hydrogen-passivated silicon (110) surface outside the reaction site, reaction SiH2Cl2(g) → SiHCl2* + H* (dissociative adsorption; SiHCl2 goes to the Ge atom and H to the Si atom) at two bonded surface atoms (bare Si and bare Ge), 1.25 nm² cell | r²SCAN+rVV10 | Si-Ge distance at the transition state (a bond that the reaction forms) 2.85 Å | H-Si distance at the transition state (a bond that the reaction forms) 1.61 Å | Si-H distance at the transition state (a bond that the reaction breaks) 1.74 Å | lower bound on the transition state's imaginary frequency 96 cm-1